Calculated properties

| Formula | Symmetry | Case | Method | Result |
|---|---|---|---|---|
| Be2MgHgSe4 | I-4 | on the lattice of Be2CdHgSe4 | r2SCAN meta-GGA | average nearest-neighbor distance 2.358 Å; mean distance between the magnesium site and the 4 closest atoms 2.590 Å |
| ZrV₂Al₂ | P4/mbm | lattice parameters set to ZrTi₂Al₂ values | r2SCAN meta-GGA | average nearest-neighbor distance 2.710 Å; mean distance between the vanadium site and the 6 closest atoms 2.730 Å |
| ordered Hg₀.₄Zn₀.₆S₀.₄Te₀.₆ | R3m | lattice parameters set to Cd₂Zn₃S₂Te₃ values | r2SCAN meta-GGA | average nearest-neighbor distance 2.549 Å; mean distance between the mercury site and the 4 closest atoms 2.677 Å |
| InTe | Fm-3m | -3% uniaxial strain along [111], other dimensions held | r2SCAN meta-GGA | average nearest-neighbor distance 3.083 Å; minimum first-shell coordination distance d_min of In 3.083 Å; maximum first-shell In–neighbour separation r_max 3.083 Å |